| Compound | Space group | Case | Method | Remark | Result |
|---|---|---|---|---|---|
| adsorbate-free Cu (111) facet | - | C atom (in C6H14N; bonded to 3 H and C; one of 4 alike) of the adsorbed product of the step SiH3(NiPr2) → SiH3* + NiPr2*, θ = 1.14 nm⁻² | r2SCAN ΔSCF on r2SCAN+rVV10 geometries | its lab check passed, but had no case like this; the product may have lower forms | C 1s core-level binding energy relative to EF (calibrated against one experimental peak) 284.27 eV |
| Hf | P6₃/mmc | vacancy-trapped chlorine, Cl in 5-fold Hf coordination | RPBE on rescaled r2SCAN geometries | not checked against measurements | Eb of interstitial Cl to the vacancy (no ZPE, Eb > 0 for attraction) 1.15 eV; Eb(Cl–vacancy) for interstitial Cl (positive = bound, incl. r²SCAN ZPE) 1.17 eV |
| rutile GeO2 | P42/mnm | Ga on Ge's site next to Si on Ge's site, charge +1, spin 1, about Cs symmetry, nucleus: Si with 6 O at 1.73 to 1.85 Å, part of the defect, 4.62 Å from the atom with the most spin | DFT-HSE06 | the isotropic part lacks core polarization | ²⁹Si a_iso 9.97 MHz; anisotropic part b of the silicon-29 hyperfine interaction (where A∥ = a + 2b) -0.30 MHz |
| hydroxylated α-Al2O3(0001), with 15.3 bridging OH per nm² | - | reaction O-H* + Mg(EtCp)2 → O-Mg(EtCp)* + EtCpH (first ligand exchange), 1.37 nm² cell | r2SCAN+rVV10 | this method missed its lab check on barriers | forward barrier from the adsorbed state 0.94 eV; TS energy relative to isolated reactants -0.62 eV; Ea,rev (from adsorbed products) 1.35 eV; overall Ea (max. rise from any state to a later state, incl. desorption) 0.94 eV |
| amorphous In-Ga-Zn-O (In:Ga:Zn = 1:3:6) | - | O atom (bonded to 1 In and 3 Zn; 3.65 Å from the defect) at an O vacancy with one H 2.3 Å away (charge -1; as H on metal; the missing O was bonded to 1 Ga and 3 Zn; the metals nearest to the vacant site are Ga at 1.5 Å, Zn at 1.7 Å, Zn at 1.7 Å, Zn at 2.6 Å and In at 3.4 Å) | DFT-r2SCAN | not checked against measurements; a learned potential made the glass; metals trap two of the electrons, and in HSE06 such forms are almost never as stable as charge +1; without the cell's charged background, about 0.2 eV higher per unit of positive charge; with the core hole its sign may differ | O 1s binding energy shift in the initial-state approximation, relative to the O mean in the pristine film -0.36 eV; initial-state ΔBE(O 1s) vs. the same atom without the defect -0.10 eV |
| polar orthorhombic (Pca21) HfO₂ with Ag on 6.25% of the cation sites and compensating vacancies on 4.69% of the O sites | - | at zero stress, single quasirandom Hf₃₀Ag₂O₆₁ supercell without domain walls, tensor axes: 1 long axis, 3 along P (P = 0 in fluorite) | DFT-HSE06 | not checked against measurements; uncertain, as one strain is very soft | 33 component of the piezoelectric strain tensor d -1.0 pm/V; 31 component of the piezoelectric strain tensor d 4.5 pm/V; 32 component of the piezoelectric strain tensor d -5.0 pm/V; 15 component of the piezoelectric strain tensor d 8.1 pm/V; 24 component of the piezoelectric strain tensor d 12.3 pm/V |
| substitutional P_Si near the interface of SiO₂ on a Si₃N₄ substrate | - | a-SiO₂ side, 0.9 Å from interface 2, local coordination 1 N + 3 O | DFT-HSE06 | one site in one model; a metastable level; this method missed its lab check | E(0/-1) − EV, with EV of amorphous SiO₂ 4.60 eV; energy from the 0/-1 transition level up to the amorphous SiO₂ CBM 2.88 eV |
| amorphous indium-gallium oxide (1:5 In:Ga) | - | O atom (neighbours Ga at 1.84 Å (which has 4 O), Ga at 1.96 Å (5 O), In at 2.12 Å (5 O)), no defects, quench #7, broadening = 1 eV, energy calibrated to expt. ZnO peak | LAK with a full core hole on r2SCAN geometries | such values missed their lab check; a learned potential made the glass | O K-edge absorption threshold (taken at a cross-section of 0.25 Mb) 532.07 eV; normalized first moment of the O K-edge XAS spectrum over 528–548 eV 538.68 eV; photon energy of the 1st of 3 absorption maxima at the oxygen K edge 535.0 eV; position of the 2nd of 3 oxygen K-edge absorption peaks 537.0 eV; O K-edge photoabsorption peak location (no. 3 of 3) 539.3 eV |
| extra Ti atom in organosilicate glass (SiCOH) with one methyl group to each Si | - | averaged over cells with only the lowest-energy site of each counted | HSE06 on r2SCAN geometries | not checked against measurements; the glass is a bond-switching model | ε(+2/+1) − Ev 3.14 eV; ε(+1/0) − Ev 3.98 eV |
| rock-salt PbSe | Fm3̄m | Ti interstitial | G₀W₀@r2SCAN + r2SCAN+rVV10 relaxation energies | a lower state may be missing; spin-orbit coupling matters here, and is left out; less sure for a partly filled d or f shell; a charge may not be stable; not converged with the cell's size; not checked against measurements | ε(+4/+3) − Ev 0.69 eV |
| Zr-O bond-breaking reaction in wet etching of Zr silicate by aqueous H₃PO₄ (cluster model Zr(OSiH₃)₂(OH)-OSiH₃) | - | 3 additional explicit waters, etchant concentration 1 mol/L, via initial coordination of the entering group to the metal | ωB97M-V/SMD//B3LYP-D4 | this method missed its lab check; the change with temperature is unreliable; the metal has fewer neighbors than in many solids, so may react far more easily than its film; the metal may hold too few waters; ωB97M-V's barriers on metals are below measured ones; forms with a further bridge, which can be much lower, were left out | Gibbs energy of activation at 80 °C taken as the largest increase from the reactants or any preceding minimum 52.0 kJ/mol; lg(k/s⁻¹) per bond from Eyring theory at 80 °C and c(etchant) = 1 mol/L 5.2; Gibbs energy of activation at 160 °C taken as the largest increase from the reactants or any preceding minimum 52.0 kJ/mol; lg(k/s⁻¹) per bond from Eyring theory at 160 °C and c(etchant) = 1 mol/L 6.7 |
| amorphous In-Zn oxide (In:Zn = 1:5) | - | nearest metal to an H on metal at an O vacancy holding one H (charge -1; with two electrons trapped on metals) | r2SCAN ΔSCF | not checked against measurements; a learned potential made the glass; most sites may ionize in a larger cell; some sites include a lasting rearrangement of the glass; most sites are probably less stable than at charge +1 | intersite spread in the chemical shift of the Zn 2p photoelectron binding energy (1σ, restricted to the 16 sites where that atom is Zn) 0.27 eV |
| gas-phase abstraction Mo((CH3)3CN)2Cl2 + H → Mo((CH3)3CN)2Cl + HCl | - | - | transition-state theory with Eckart tunneling on r2SCAN-D4//ωB97X-D3(BJ) | not checked against measurements; overstated, as the saddle lies below the reactants | log10 k at 100 °C (high-pressure limit, k in cm³ molecule⁻¹ s⁻¹) -8.8; log10 k at 200 °C (high-pressure limit, k in cm³ molecule⁻¹ s⁻¹) -9.0; log10 k at 300 °C (high-pressure limit, k in cm³ molecule⁻¹ s⁻¹) -9.3; log10 k at 400 °C (high-pressure limit, k in cm³ molecule⁻¹ s⁻¹) -9.5 |
| wurtzite ZnO | - | F substituting for O neighboring Ag substituting for Zn, charge +1, spin 1/2, about Cs symmetry, nucleus: Zn with 4 O at 1.95 to 1.99 Å, 3.06 Å from the atom with the most spin, mean of 2 alike | DFT-HSE06 | the isotropic part lacks core polarization | smallest-magnitude principal value of the ⁶⁷Zn hyperfine tensor -4.36 MHz; zinc-67 hyperfine interaction along the principal axis of intermediate coupling strength -6.58 MHz; ⁶⁷Zn HFC tensor eigenvalue of greatest magnitude -7.13 MHz |
| clean rutile SnO₂(110) surface with 9.3 H nm⁻² adsorbed | - | surface area of 1.29 nm² per cell | r2SCAN+rVV10 | a rebuilt layer, which a real surface needn't reach; sensitive to the slab's thickness | vacuum-referenced VBM of the slab's upper half -4.34 eV; LUMO level of the upper half of the slab relative to vacuum -2.88 eV |
| a 3-atom Sn cluster on β-Si3N4(10-10) with 4.5 NH2 and 4.5 NH per nm² | - | unreacted with the surface | rev-vdW-DF2 | the same calculation in r2SCAN+rVV10 missed its lab check; may include a change of the surface itself | E_upright/heaped − E_flat 0.16 eV |
| HCl attack on an Y(OH)₂(H₂O)-OY(OH)₂(H₂O) cluster representing Y₂O₃ with Y–O bond rupture in aqueous medium | - | 3 additional explicit water molecules, 1 M preassociated etchant, incoming ligand binds to the metal first | ωB97M-V/SMD//B3LYP-D4 | this method missed its lab check; includes the metal's uptake of water; the metal may hold too few waters; forms with a further bridge, which can be much lower, were left out | relative electronic energy of TS2 (Y-O scission, separated reactants as zero) -179.7 kJ/mol |
| amorphous SiO2 with 4.1 F per nm² | - | surface Si atom (bonded to F and 3 O, and to N of the adsorbate; 1.4 Å below the adsorbate-free surface's top heavy atom) beside intact adsorbed NH3, coverage 0.69 per nm² | PBEsol ΔSCF on r2SCAN+rVV10 geometries | its lab check passed, but had no case like this; one small patch, and a learned potential made the glass; the surface is metastable, as it has a lower form | Si 2p3/2 binding energy (referenced to the vacuum level of the adsorbate-free surface, calibrated to one measured line) 109.38 eV; ΔEB(Si 2p3/2) relative to the substrate line 0.13 eV |
| bare (110)-oriented Mo | - | band of the antisymmetric W-Cl stretch of Cl bonded to Mo and W (one mode per cell) at the reacting site after the step WCl5 → WCl4* + Cl*, in-plane cell area of 1.1 nm² | rev-vdW-DF2 | the product may have lower forms | average length of the stretching bonds 2.400 Å |
| beta-Ga2O3 | C2/m | Mn on Ga's site, octahedral Ga site, neutral, 4 unpaired electrons, 1e20 defects/cm³ | r2SCAN + T-matrix and Boltzmann transport | this method missed its lab check; leaves out scattering by the defect's spin or reorientation; the longest shear waves are probably too slow | mean inverse phonon lifetime at 1 THz from defect-induced force-constant changes alone 0.57 ns⁻¹ |
| the reaction Al(N(CH3)2)2(CH3)* → Al(N(CH3)2)(CH3)* + N(CH3)2* on Al-terminated Al3Ti(110) precovered with 8.6 C per nm² | - | 1.4 nm² cell | rev-vdW-DF2 | this method missed its lab check on clean surfaces' barriers; the surface itself rearranges; the layer rearranges into a lower form than its reference; the layer has a lower arrangement that the search missed; counts from the reactant's rearranged layer; may include a further rebuilding of the surface | activation energy (Ea) relative to the adsorbed reactant state 0.47 eV; reverse barrier referenced to the products adsorbed separately 0.69 eV |
| adsorbate-free W (110) facet | - | surface W atom (bonded to 10 W, and to N of the adsorbate; 0.2 Å above the adsorbate-free surface's top heavy atom; one of 3 alike) beside intact adsorbed Ti(NMe2)4, θ = 0.88 nm⁻² | RPBE ΔSCF on r2SCAN+rVV10 geometries | its lab check passed, but had no case like this; at best metastable, as a reacted form is lower | W 4f7/2 core-level binding energy relative to EF (calibrated against one experimental peak) 31.29 eV; ΔEB(W 4f7/2) relative to the substrate line -0.10 eV |
| first transition state in the aqueous cleavage of the Ge-O bond of Ge(GeH3)3-OH (a cluster model of germanium) by acid hydrolysis with H3O⁺ | - | 3 further explicit waters, etchant at 1 mol/L, associative path; at this point: Ge-O forms and H transfer | ωB97M-V/SMD//B3LYP-D4 | - | Wiberg bond order (WBO) of the germanium–oxygen bond to the leaving group 0.56; intrinsic atomic orbital partial charge on the central germanium atom 0.39 e; intrinsic atomic orbital (IAO) charge of the departing oxygen -0.73 e; Ge-O Wiberg bond order (forming bond) 0.09 |
| O vacancy with added S near the amorphous SiO₂/amorphous InGaZnO₄ interface | - | z = 1.6 Å into amorphous SiO₂, with z = 0 at interface 1 | DFT-HSE06 | one site in one model | net spin magnetic moment in charge state +2 0.00 μ_B; S–O bond length, the shortest bond of the S atom, in charge state +2 1.660 Å; atomic charge of S in the intrinsic atomic orbital basis, charge state +2 0.33 e |
| gaseous In(CF3)2 | - | name: bis(trifluoromethyl)indium | G0W0@ωB97X-D3(BJ)//ωB97X-D3(BJ) | not checked against measurements | vertical ionization energy from occupied level 1 (counted from the HOMO, degenerate levels as one) 8.9 eV; vertical ionization energy from occupied level 2 (counted from the HOMO, degenerate levels as one) 10.4 eV; vertical ionization energy from occupied level 3 (counted from the HOMO, degenerate levels as one) 11.1 eV; vertical ionization energy from occupied level 4 (counted from the HOMO, degenerate levels as one) 13.1 eV; vertical ionization energy from occupied level 5 (counted from the HOMO, degenerate levels as one) 13.8 eV; vertical ionization energy from occupied level 6 (counted from the HOMO, degenerate levels as one) 15.0 eV |
| amorphous In-Ga-Zn-O (In:Ga:Zn = 1:2:1) | - | O atom (bonded to 2 In and 2 Ga; 3.04 Å from the defect) at an O vacancy holding one H (charge -1; as H on metal; the missing O was bonded to 1 In, 1 Ga and 1 Zn; nearest metals In at 1.6 Å, Zn at 1.9 Å, Ga at 2.1 Å, Ga at 3.1 Å and Ga at 3.3 Å) | DFT-r2SCAN | such values missed their lab check; a learned potential made the glass; it may ionize in a larger cell; metals trap two of the electrons, and in HSE06 such forms are almost never as stable as charge +1; includes a lasting rearrangement of the glass | ¹⁷O quadrupole coupling C_Q (eQV_zz/h) 2.70 MHz; η (EFG) 0.33 |
| the reaction Al(N(CH3)2)(iPr-amd)* → Al(N(CH3)2)* + iPr-amd* on Al/Cu-terminated θ-CuAl2(101) | - | iPr-amd: N,N'-diisopropylacetamidinate | rev-vdW-DF2 | this method puts whole depositions too far uphill | energy change of the surface reaction, each species adsorbed on its own 0.58 eV |
| a-Al₂O₃ on a-InGaZn₄O₇ | - | O atom (bonded to 1 S at 1.59 Å and 2 Al at 1.83 to 2.13 Å; bonded to the added S; 1.7 Å into the amorphous Al2O3 from the interface) at an O vacancy with added S (charge +6; 0.9 Å into the amorphous Al2O3 from the interface) in a stack | PBEsol ΔSCF on HSE06 geometries | atoms' shifts narrowly missed their lab check; one small model of the interface; includes a wider rearrangement of the stack; an unsure alignment; atoms move off their sites; the passivant doesn't stay bonded at the defect | O 1s binding energy shift with respect to the same atom without the defect 3.01 eV; O 1s ΔBE, initial-state part (with defect minus without, same atom) 3.02 eV; final-state relaxation contribution to the O 1s BE shift vs. the same atom with no defect -0.01 eV |
| otherwise hydrogen-terminated Si(110) surface | - | reaction I* + H* → HI(g) (recombinative desorption) at two bonded surface atoms (Si-I and Ge-H), in-plane supercell area of 1.25 nm² | transition-state theory on HSE06-D3(BJ)//r2SCAN+rVV10 with a CCSD(T) cluster correction | r2SCAN+rVV10 missed its lab check on barriers; the products lie above the transition state; the saddle may be that of another motion | decadic logarithm of the unimolecular rate constant in s⁻¹ for barrier crossing at 400 °C -6.4; decadic logarithm of the unimolecular rate constant in s⁻¹ for barrier crossing at 600 °C -1.8; decadic logarithm of the unimolecular rate constant in s⁻¹ for barrier crossing at 800 °C 1.0; decadic logarithm of the unimolecular rate constant in s⁻¹ for barrier crossing at 1000 °C 2.9 |
| diamond (C) | - | H interstitial neighboring a substitutional Mg impurity, charge 0, Cs symmetry, atom: the defect's H, with 1 C and 1 Mg as neighbours | DFT-r2SCAN | may depend on the cell's size and k-points | Einstein frequency along the stiffest axis (all other atoms fixed) 3591 cm-1; single-atom vibrational frequency along the axis of intermediate stiffness with all other atoms frozen 1175 cm-1; ν̃_E (softest axis, all other atoms fixed) 1059 cm-1 |
| the reaction HCOOH* → HCOO* + H* on Rh(111) precovered with 1.9 (MeCp) per nm² | - | 1.57 nm² cell | harmonic transition-state theory on rev-vdW-DF2 | this method missed its lab check on clean surfaces' barriers; any barrier to entering the layer is left out | log₁₀ of the reaction probability per gas-surface collision at 300 °C, without blocking by the layer 0.0 |
| clean (010) face of orthorhombic NiSi (Pnma, shortest axis b) | - | Hf atom (bonded to 4 I, and to 3 Si and 4 Ni of the surface) of intact adsorbed HfI4, θ = 0.89 nm⁻² | RPBE ΔSCF on r2SCAN+rVV10 geometries | its lab check passed, but had no case like this; the thin slab distorts; the surface is metastable, as it has a lower form; partly dissociated, with a bond stretched by over 18%; its calibration, in a metal, may not carry over; at best metastable, as a reacted form is lower; less sure for a transition metal in a compound | Hf 4f7/2 core-level binding energy relative to EF (calibrated against one experimental peak) 15.32 eV |